Task: estimate the optB88-vdW//r2SCAN+rVV10 result for the reaction O-H* + ZrCp(NMe2)3 → O-Zr(C5H5)(NMe2)2* + HNMe2 (ZrCp(NMe2)3 = (cyclopentadienyl)tris(dimethylamido)zirconium) at a full inhibitor layer of butanethiol (bound by BuSH + OH* → C4H9S* + H2O; 3.3 per nm²), less one molecule per cell, on amorphous HfO2 surface bearing 6.7 OH groups per nm² (A = 1.19 nm² per cell) (remark: not checked against measurements; an unconfirmed saddle; one patch of a glass that a learned potential made).
Answer: transition-state energy relative to the separated reactants -0.82 eV and energy barrier with respect to the adsorbed state 0.46 eV

Q: What does optB88-vdW//r2SCAN+rVV10 give for the reaction Hf(NMe2)4 → C8H23HfN4* + H* (by C-H scission; Hf(NMe2)4 = tetrakis(dimethylamido)hafnium) at a full inhibitor layer of dichlorodimethylsilane (bound by SiMe2Cl2 → SiC2H6* + 2 Cl*; 2.0 per nm²) on pristine W(110) (A = 1.48 nm² per cell) (remark: not checked against measurements; the inhibitors move aside, over an unknown barrier)?
A: The transition-state energy relative to the separated reactants is -0.34 eV, the energy barrier with respect to the adsorbed state is 0.58 eV, the ΔETS, inhibited minus uninhibited surface, each at its best site is 2.59 eV and the adsorbed-product state energy with respect to the isolated reactants is -0.84 eV.

Q: What does r2SCAN+rVV10 give for the reaction Ta(NMe2)5 → C10H29N5Ta* + H* (by C-H scission; Ta(NMe2)5 = pentakis(dimethylamido)tantalum) at a full inhibitor layer of aniline (bound by aniline → C6H6N* + ½ H2; 5.4 per nm²), less one molecule per cell, on pristine Cu(111) (A = 1.48 nm² per cell) (remark: not checked against measurements; from a constrained structure, not a true saddle)?
A: The transition-state energy relative to the separated reactants is 2.99 eV, the energy barrier with respect to the adsorbed state is 3.66 eV and the ΔETS, inhibited minus uninhibited surface, each at its best site is 3.64 eV.